Computed values

Compound	System	Method	Remark	Result
(111) surface of TiN with a full oxygen overlayer where the next nitrogen layer would lie and hydrogen on every third oxygen atom	C atom (in C5H9N2, which has no bond to the surface; bonded to H and 2 N) of reacted 1,3-dimethylimidazol-2-ylidene (turned into C5H9N2 (with H from the slab, with no bond to the surface)), areal coverage of 1.08 per square nanometer	r²SCAN ΔSCF on r²SCAN+rVV10 geometries	not checked against measurements; an idealized termination; other products may be lower; a charge-transfer final state, so the main line may lie higher	core-level C 1s binding-energy shift (relative to C bonded to 2 N in gaseous IMe, after adding the adsorbate-free surface's work function) 0.41 eV; final-state (screening) part of the C 1s shift (relative to C bonded to 2 N in gaseous IMe, after adding the adsorbate-free surface's work function) -3.45 eV
gaseous TaCl4	name: tantalum tetrachloride	ωB97M-V//ωB97X-D3(BJ)	a ground state's spin is unsure	Ta-centred 5d character of the orbital holding the additional electron in the structurally relaxed anion 70 %; Cl-centred 3p character of the orbital holding the additional electron in the structurally relaxed anion 22 %; portion of the geometry-optimised anion's extra-electron orbital falling outside the shells occupied in the free atoms 7 %; root-mean-square orbital radius r$_{rms}$ of the excess electron (relaxed anion) 1.7 angstrom
isolated slab with 8 metal-atom layers built from bulk ferroelectric Pca21 HfO$_{2}$ in the (011) orientation	c as the polar axis, O exchanged for F on the negative surface and F⁻ adsorbed on the positive surface, 3 of each per 1×2 cell of area 74 Å²	LDA on r²SCAN+rVV10 geometries	not checked against measurements; includes the effect of the field from its faces' net charge; it may have no barrier to the lower form; only metastable	slab excess energy over the bulk crystal and isolated HF and H$_{2}$O at 0 K, divided by the combined area of both faces 0.881 J/m2; total energy referenced to the monoclinic (P21/c) bulk crystal and isolated HF and H$_{2}$O at T = 0 K 303.8 meV per cation
Si(100)-(2×1), with one H on each dimer atom	etch step (*Si)2(*SiH)SiF + H2O2(g) → (*Si)2SiF(OH) + *SiH(OH) (H2O2 breaking the Si-Si dimer bond), 1.18 nm² cell	HSE06-D3(BJ)//r²SCAN+rVV10 with a ωB97M-V cluster correction	r2SCAN+rVV10 missed its lab check on barriers; a higher saddle may lie on the way; a lower path may exist; a structure isn't fully relaxed; other bonds change too	activation barrier from an intermediate 1.95 eV